Calculated properties

With r2SCAN+rVV10, we obtain for the (100) surface of LiFeP (P4/nmm) (3.7 Å film) (remark: doubtful) a workfunction of 4.0 eV.
With PBEsol, we obtain for a substitutional Sb atom in cubic Ge (germanium) (#206) (12.5% Sb substitution) a density of electronic states g(E) within roughly 0.4 eV on either side of the Fermi level of 0.348 states/eV per atom.